Within r2SCAN meta-GGA, an O atom (bonded to 1 In and 2 Ga at 1.77 to 2.10 Å) in amorphous In-Ga oxide (In:Ga = 1:2) (defect-free, quenched sample 5) (remark: such values missed their lab check; a learned potential made the glass) is found to have a quadrupole coupling C_Q of ¹⁷O of 4.26 MHz and a field-gradient asymmetry η of 0.88. Within PBEsol at r2SCAN's lattice, the W–N complex (W<sub>Hf</sub>–N<sub>O</sub>) in HZO in Pc, No. 7 (polar orthorhombic phase, Hf and Zr in alternate (001) planes, charge +3, at a 3-fold site of O, C1 symmetry, local vibrational mode: the highest of 2, mainly a stretch of W-N) (remark: its lab check passed, but had no case like this; the structure may be metastable in r2SCAN) is found to have a harmonic wavenumber of 901 cm-1. Ta at the Si position (Ta<sub>Si</sub>) in 4H-silicon carbide in P6<sub>3</sub>mc, No. 186 (4H polytype, charge 0, spin 1/2, on the quasi-cubic site of Si, about C1 symmetry, nucleus: C with 3 Si at 1.87 to 1.88 Å and 1 Ta at 2.12 Å, 2.12 Å from the atom with the most spin) was studied in r2SCAN on HSE06 geometries (remark: not fully relaxed; in a test radical the isotropic part was over 25% off the all-electron value), where its isotropic ¹³C hyperfine coupling a equals -11.9 MHz and its axial ¹³C hyperfine coupling b (A∥ = a + 2b) equals 1.17 MHz. the dissociation of adsorbed HCOOH into HCOO* and H* on Ru(0001) bearing 1.3 hexafluoroacetylacetonate per nm² (1.59 nm² cell, hfac: hexafluoroacetylacetonate) was studied in rev-vdW-DF2 (remark: this method missed its lab check on clean surfaces' barriers; an adsorbed state may be short-lived), where its activation barrier from the adsorbed reactant equals 0.54 eV. an intermediate of the gas-phase oxidative addition Rh(MeCp) + GeH4 → RhH(GeH3)(MeCp) (multiplicity = 3, bonds present: both old and new) was studied in ωB97M-V//ωB97X-D3(BJ) (remark: not checked against measurements), where its enthalpy at 298 K relative to the separated reactants equals -104.6 kJ/mol. Within r2SCAN+rVV10, the reaction Al(tfac)* + 2 F* → Al vacancy + AlF2(tfac)(g) (tfac = trifluoroacetylacetonate) at a top Al atom (originally bonded to 6 F) on six-coordinate site of α-AlF<sub>3</sub>(01-12) (lateral cell area of 1.92 nm²) (remark: not checked against measurements) is found to have a desorption energy of the etch product of 6.19 eV. the aqueous cleavage of the Si-O bond of Si(OH)F2-OH by F⁻ with NH4⁺ (3 further explicit waters, etchant at 1 mol/L, its parts already together, associative path) was studied in LC-ωPBE-D3(BJ)/SMD//B3LYP-D4 (remark: this method missed its lab check; the change with temperature is unreliable), where its log10 of the Eyring rate per bond in s⁻¹ (80 °C, 1 mol/L of preassociated etchant) equals 4.6. An O atom (bonded to 1 In and 2 Ga; 2.78 Å from the defect) at an O vacancy holding two H (charge +2; as one H on metal and a hydroxyl; the missing O was bonded to 2 In and 1 Ga; nearest metals In at 2.0 Å, In at 2.1 Å, Ga at 2.8 Å, Ga at 3.0 Å and Ga at 3.4 Å) in amorphous mixed oxide of indium, gallium and zinc in the atomic proportions 3:2:1 was studied in r2SCAN meta-GGA (remark: not checked against measurements; a learned potential made the glass; without the cell's charged background, about 0.2 eV higher per unit of positive charge; with the core hole its sign may differ), where its initial-state O 1s binding-energy shift (relative to its element's mean in the defect-free film) equals 0.42 eV and its initial-state O 1s binding-energy shift (relative to the same atom without the defect) equals -0.11 eV. Within r2SCAN meta-GGA, the Sn–N complex (Sn<sub>Ge</sub>–N<sub>Ge</sub>) in germanium (ground-state configuration in each charge state) is found to have a transition level above valence band (0/-1) of 0.31 eV, a pressure coefficient of the transition level's height above the valence band (0/-1) of 15 meV/GPa and a pressure coefficient of the transition level's depth below the conduction band (0/-1) of 31 meV/GPa. Within TASK on r2SCAN geometries, Se-doped Si<sub>3</sub>Ge (P-4m2, 2.08% of Si sites substituted, 7.5×10²⁰ cm⁻³) (ordered alloy host, neutral periodic dopants, site surrounded by 2 Si and 2 Ge, undoped r2SCAN lattice kept, Wyckoff site symmetry mm2, no SOC) (remark: not checked against measurements; another form is close in energy, and other methods may prefer it; its carriers are neither clearly free nor bound) is found to have a shift of the valence band edge on doping (aligned at the host's cores) of -0.108 eV, a spectral weight kept by the valence band edge of 96 %, a share of the valence band edge on Se of 2.2 %, a shift of the conduction band edge on doping (aligned at the host's cores) of -0.073 eV, a spectral weight kept by the conduction band edge of 96 % and a share of the conduction band edge on Se of 2.6 %. the splitting of adsorbed SiHCl<sub>3</sub> into adsorbed SiCl<sub>3</sub> and one hydrogen adatom on Si-terminated NiSi<sub>2</sub>(111) with silicon predeposited at an areal density of 15.6 atoms/nm² (simulation cell of 1.15 nm² in the surface plane) was studied in rev-vdW-DF2, where its Si-H distance in the transition state (breaking bond) equals 1.64 Å, its magnitude of the transition state's imaginary frequency (rigid slab) equals 69 cm-1, its net Bader charge on the adsorbate in the transition state equals -0.38 e and its zero-point correction to the forward barrier equals -0.09 eV. Within rev-vdW-DF2 with HSE06 band edges, Ag at the Mg position (Ag<sub>Mg</sub>) in cubic CdMg<sub>3</sub>Te<sub>4</sub> in P-43m, No. 215 (atomically ordered alloy, each species in equilibrium with its pure elemental phase) (remark: not checked against measurements) is found to have a formation energy with Fermi level in mid gap of 2.09 eV and a most stable charge with Fermi level in mid gap of -1 e. Within HSE06 hybrid DFT, a Ge vacancy near the Al<sub>2</sub>O<sub>3</sub>/Ge(001) interface (at a depth of 7.6 Å in the Ge from interface 1, between its upper (001) surface and Al<sub>2</sub>O<sub>3</sub>, site bound to 4 Ge) (remark: one site in one model; one charge is only metastable; includes a wider rearrangement of the stack; a nearby site is lower; a lower state of another sort isn't counted; not converged with the cell's size; this method missed its lab check) is found to have a vertical level above valence band of Ge (charge -3 to -4) of 1.01 eV, a relaxation energy after the vertical transition (charge -3 to -4) of 0.11 eV, a vertical level above valence band of Ge (charge -4 to -3) of 0.80 eV, a relaxation energy after the vertical transition (charge -4 to -3) of 0.10 eV and a mass-weighted displacement ΔQ between the charge states (-3/-4) of 2.2 amu^½ Å. The reaction O-H* + InMe2Cl → O-InMeCl* + CH4 (first ligand exchange) on hydroxylated bixbyite In<sub>2</sub>O<sub>3</sub>(111) (3.4 bridging OH nm⁻²) (1.78 nm² slab cell) was studied in transition-state theory on ωB97M-V//r2SCAN+rVV10 (remark: r2SCAN+rVV10 missed its lab check on barriers; a higher saddle may lie on the way), where its log10 of the rate constant of crossing the barrier in s⁻¹ (from the adsorbed state, 100 °C) equals -7.1, its log10 of the rate constant of crossing the barrier in s⁻¹ (from the adsorbed state, 200 °C) equals -2.5, its log10 of the rate constant of crossing the barrier in s⁻¹ (from the adsorbed state, 300 °C) equals 0.4 and its log10 of the rate constant of crossing the barrier in s⁻¹ (from the adsorbed state, 400 °C) equals 2.5. the AlFI<sub>2</sub>* → AlFI* + I* step on Al-terminated D0₂₃-ZrAl<sub>3</sub>(110) was studied in RPBE//rev-vdW-DF2, where its activation barrier from the adsorbed reactant equals 0.08 eV and its energy of the transition state relative to the gas-phase reactant equals -1.64 eV. Ce at the Si position (Ce<sub>Si</sub>) in tetragonal zirconium silicate in I4<sub>1</sub>/amd, No. 141 was studied in HSE06 hybrid DFT (remark: less sure for a partly filled d or f shell; the carriers may be the host's own; a charge may not be stable; the host's gap may be too narrow; not checked against measurements), where its transition level above valence band (+2/0) equals 1.18 eV and its transition level below conduction band (+2/0) equals 5.28 eV. Within DFT (PBEsol), interstitial Au in wurtzite AlN in P63mc (charge +1) (remark: rough, as an atom is too loosely held to be harmonic) is found to have an on-site force constant of Au (softest direction) of 2.2 eV/Å², an on-site force constant of Au (intermediate direction) of 15.4 eV/Å² and an on-site force constant of Au (stiffest direction) of 45.8 eV/Å². An In atom (neighbours O at 2.09, 2.15, 2.15, 2.19, 2.20 and 2.22 Å; nearest metal In at 3.07 Å; 2.77 Å from the defect) at interstitial H (charge +1; as a hydroxyl; nearest metals In at 2.6 Å, In at 2.6 Å, In at 2.6 Å, In at 2.8 Å and Zn at 2.8 Å) in amorphous In-Zn oxide (In:Zn = 5:1) was studied in r2SCAN ΔSCF (remark: not checked against measurements; a learned potential made the glass; includes a lasting rearrangement of the glass; without the cell's charged background, about 0.2 eV higher per unit of positive charge), where its core-level In 3d binding-energy shift (relative to its element's mean in the defect-free film) equals -0.36 eV. The Ni interstitial (Ni<sub>i</sub>) in 1T-hafnium disulfide in P-3m1, No. 164 was studied in r2SCAN+rVV10, where its distance from the Ni atom to its nearest neighbour, S (charge +2) equals 2.48 Å and its distance from the Ni atom to its nearest neighbour, S (charge 0) equals 2.21 Å. Within r2SCAN meta-GGA, a single layer of SnS-type SnGeSSe with Ge and Se in the upper sublayer and Sn and S in the lower sublayer (high-symmetry nonpolar form, at the FE lattice parameters) (remark: not checked against measurements) is found to have an energy relative to the polar form of 465.92 meV per 4-atom cell. A Zn atom (bonded to 4 O; 3.12 Å from the defect) at an O vacancy holding one H (charge -1; as H on metal; the missing O was bonded to 2 Ga and 2 Zn; nearest metals Ga at 1.1 Å, Ga at 1.7 Å, Zn at 2.3 Å, Zn at 2.4 Å and Zn at 3.5 Å) in amorphous Ga-Zn-O with Ga:Zn = 1:1 was studied in LAK on r2SCAN geometries (remark: such values missed their lab check; a learned potential made the glass; metals trap two of the electrons), where its quadrupole coupling C_Q of ⁶⁷Zn equals 13.6 MHz. the abstraction reaction SiCl(CH<sub>3</sub>)<sub>3</sub> + O → SiCl(CH<sub>2</sub>)(CH<sub>3</sub>)<sub>2</sub> + OH in the gas phase was studied in CCSD(T)//ωB97X-D3(BJ) (remark: the same calculation in ωB97M-V missed its lab check on activation energies), where its activation enthalpy at 298 K (from separated reactants, triplet path) equals 32.1 kJ/mol. Within HSE06 on r2SCAN geometries, Zn2SnO4 (P4122) with Ge on 12.5% of the Zn sites (3.1×10²¹ cm⁻³) (periodic array of neutral dopants, site beside 4 O, at the undoped r2SCAN lattice, site symmetry 2, no spin-orbit coupling) (remark: not checked against measurements; another form is close in energy, and other methods may prefer it) is found to have a shift of the valence band edge on doping (aligned at the host's cores) of -0.032 eV, a spectral weight kept by the valence band edge of 91 % and a share of the valence band edge on Ge of 0.2 %. Within optB88-vdW//rev-vdW-DF2, the reaction C<sub>2</sub>H<sub>2</sub>* → 2 CH* on Al/Co-terminated CoAl(110) precovered with 7.7 Al(CH<sub>3</sub>) per nm² (simulation cell of 0.91 nm² in the surface plane) (remark: not checked against measurements) is found to have a reaction energy (each species adsorbed separately) of 0.49 eV.